Q: What does HSE12 give for the Ca3Mg3In2Ga(10-10) surface (P-62m) (20.6 Å thick film)?
A: The work function is 3.12 eV.

Q: What does GGA-PBEsol give for a neutral Pd-on-Ta antisite in HfTaPd6 (P63/mmc) (48-atom cell)?
A: The density of states within about 0.4 eV of the Fermi level is 0.282 states/eV per atom.

Q: What does DFT-LDA give for the (010) surface of Ti3VC2N2 (C2/m) (6.0 Å film) (remark: doubtful: the average over energy may be far from the value at the Fermi level itself, and can even change the other way)?
A: The density of states within about 0.2 eV of the Fermi level is 0.488 states/eV per atom.

Task: estimate the MACE-MPA-0 (machine-learned potential) result for Sc4IrBi2 (I4/mcm) (remark: without LO-TO splitting).
Answer: top optical phonon 237 cm-1

Task: estimate the HSE result for In5Ga2AsSb6 (Cm).
Answer: energy of formation -0.23 eV/atom

Q: What does DFT-LDA give for Sn3Ge4Se2Te5 (Cm)?
A: The energy of formation is -0.17 eV/atom.

Q: What does BEEF-vdW give for the point defect S_P (9-fold site) in YbRh6P4 (P3) (substitution level 1/12) (remark: doubtful: it includes the strain energy of another functional's geometry)?
A: The substitution energy is 1.83 eV.

Q: What does v2-sregTM give for a (001) slab of HfAg (approximately 13 Å thick, with Ti on the outermost Hf sites)?
A: The work function is 4.05 eV.

Q: What does HSE give for the point defect Ac_i^× in AcIrCoO6 (P312) (27-atom supercell)?
A: The net spin moment of the cell is 0.000 μB and the largest spin moment on one atom is 0.009 μB.

Task: estimate the r²SCAN result for ScRu2P2 (I4/mmm).
Answer: volume 14.7 Å³/atom

Q: What does GGA-PBEsol give for the CePtSi(100) surface (I4_1md) (8.1 Å thick film)?
A: The surface energy is 1.60 J/m2.

Q: What does MS2 give for a 2D slab of WSe2?
A: The theoretical widest gap near the Fermi level is 1.562 eV and the theoretical gap between filled and empty levels is 1.562 eV.